DFT results

| compound | symmetry | case | expt. | method | remark | result |
|---|---|---|---|---|---|---|
| InAl2P2As | P63mc | S substituting for As, 1 in 8 | - | DFT-HSE06 | doubtful: it includes the strain energy of another functional's geometry | energy of substitution 0.29 eV |
| SnGe₄S₄Te | R3m | (112̄0) surface, thickness t = 5.8 Å | - | DFT-HSE06 | - | calculated minimum direct band gap 1.004 eV |
| MgRuAs | P6̄2m | (101̄0) surface, thickness t = 17.3 Å | - | HSE12 | - | calculated electronic band gap 0.00 eV |
| Ta₃WRu₂ | Imma | (001) surface, thickness t = 6.7 Å | - | DFT-r2SCAN | - | specific surface energy 3.08 J/m^2 |
| TiRuPtSn | Imm2 | - | - | SG4 | - | cell volume per atom 15.6 Å³ per atom |
| Co23B6 | Fm-3m | Ge substituting for Co (next to 3 B), 1 in 23 | - | r2SCAN+rVV10 | - | electronic density of states near the Fermi level (within about 0.4 eV) 0.844 states/eV per atom; spin polarisation in the vicinity of the Fermi level -61.69 %; total spin moment per cell 33.51 μ_B; largest atomic spin magnetic moment 2.290 μ_B |
| Rh₄Zn₂SnSi | P4/mmm | neutral C interstitial, supercell size: 32 atoms, reference: pure elements | - | SCAN+rVV10 | doubtful: it includes the strain energy of another functional's geometry | formation enthalpy 2.23 eV |
| Zr₆AlO | R3̄ | - | - | DFT-r2SCAN | - | unit cell dimension a 8.478 Å; c 7.645 Å; calculated density 6.179 g/cm^3; ⟨dNN⟩ 2.373 Å; minimum nearest-neighbour distance 2.273 Å |
| WIr₃ | Pm3̄m | Mo atom occupying a W lattice site, 1-in-8 replacement | - | DFT-r2SCAN | - | unit cell dimension a 3.876 Å; mean dopant–neighbour distance over the 12 closest atoms 2.743 Å; lattice volume change on a per-atom basis -0.068 % |
| Sc₂ZnGa | - | (110)-oriented film, around 9 angstroms thick, outermost gallium swapped out for gold | - | DFT-HSE06 | - | E_vac − EF 3.82 eV |
| Cs₃Ag₂Cl₃I₂ | I4/mmm | - | - | DFT-HSE06 | - | calculated density 3.830 g/cm^3; ⟨dNN⟩ 3.015 Å; unit cell dimension a 5.528 Å; c 27.66 Å; mean nearest-neighbour (NN) distance of iodine for a coordination number of 4 2.963 Å |
| stannite-type Cu₂HgSiTe₄ | - | In atom occupying a Si lattice site, 1-in-5 replacement | - | r2SCAN+SOC | doubtful | energy of substitution -0.86 eV |
| ScRhAu₂ | I4/mmm | (100) surface, thickness t = 7.8 Å | - | SevenNet-0 (machine-learned potential) | - | specific surface energy 1.20 J/m^2 |
| In₂Au₂Sn | P3̄m1 | (0001) surface, thickness t = 12.8 Å | - | r2SCAN+SOC | - | specific surface energy 0.39 J/m^2 |
| AlB₂P₂As | I4̄m2 | - | - | GW (G0W0 from r2SCAN) | - | calculated minimum direct band gap 1.513 eV |
| TiPd₂Sn | I4/mmm | (100) surface, thickness t = 6.4 Å | - | TM | - | E_vac − EF 4.42 eV |
| Ni3Ti-type TiPt₃ | - | vanadium atom occupying a Ti lattice site (site 2 of 2), 1-in-8 replacement | - | DFT-r2SCAN | - | unit cell dimension a 5.548 Å; c 9.033 Å; mean dopant–neighbour distance over the 12 closest atoms 2.774 Å; lattice volume change on a per-atom basis -0.162 % |
| AgCuFe2O4 | P-6m2 | neutral Ag-on-Fe antisite, 32-atom cell | - | PBEsol+DMFT | - | maximum long-time d-shell magnetic moment in the paramagnetic phase 4.729 μ_B; largest equal-time local magnetic moment of any d shell 4.755 μ_B |
| Ni₂CuAl₄ | R3̄m | (112̄0) surface, thickness t = 4.1 Å | - | DFT-PBEsol | - | specific surface energy 1.60 J/m^2 |
| CaPtAl | Pbcm | - | - | DFT-PBEsol | - | Debye temperature from elastic constants 265.4 K |
| VO₂ (vanadium(IV) oxide) | Cmcm | - | V2O4 (P21/c): formation enthalpy = -342 kcal/mol (298 K) | DFT-HSE06 | doubtful: it includes the strain energy of another functional's geometry | formation energy -2.57 eV/atom |
| MnAl (manganese aluminum) | Pm3̄m | - | - | PBEsol+DMFT | - | maximum long-time d-shell magnetic moment in the paramagnetic phase 2.494 μ_B; largest equal-time local magnetic moment of any d shell 2.920 μ_B |
| PbSe₂ (lead diselenide) | I4/mcm | Ti atom occupying a Pb lattice site, 1-in-8 replacement | - | rMS-RPBEl | - | energy of substitution -0.37 eV |
| Mg₄Ga₂N | I4₁/amd | (110) surface, thickness t = 6.0 Å | - | DFT-r2SCAN | - | specific surface energy 1.22 J/m^2 |
| Pd₃Ni | I4/mmm | Co atom occupying a Ni lattice site, 1-in-8 replacement | - | DFT-PBEsol | - | energy of substitution -0.03 eV |
| YPdGa₂ | Cmcm | (010) surface, thickness t = 15.0 Å | - | DFT-PBEsol | - | E_vac − EF 3.41 eV |
| Mo₈Cr | I4/mmm | - | - | PET-OMat-S (machine-learned potential) | - | formation energy 0.03 eV/atom |
| Y₂Rh₃Sn₅ | P2₁ | Al atom occupying a Sn lattice site (site 5 of 5), 1-in-20 replacement | - | DFT-r2SCAN | - | energy of substitution 0.10 eV |
| ScTiSi | P4/nmm | - | - | MS-PBEl | - | electronic density of states near the Fermi level (within about 0.4 eV) 0.821 states/eV per atom |
| Mg₂Ga₂S₅ | P3̄m1 | isolated sheet, thickness of 2 layers | - | HSE06+D3 | - | ionization potential (IP) 6.10 eV |
| MnRh₂Ga₄ | P4/mmm | neutral Ga-on-Rh antisite (site 1 of 2), 28 atoms per supercell | - | DFT-r2SCAN | - | mean outward NN displacement Δr around the defect 0.056 Å; maximum host-atom displacement 0.102 Å |
| MoCuRu₃Ni₃ | Pmm2 | - | - | DFT-r2SCAN | - | mean nearest-neighbour (NN) distance of copper for a coordination number of 12 2.601 Å |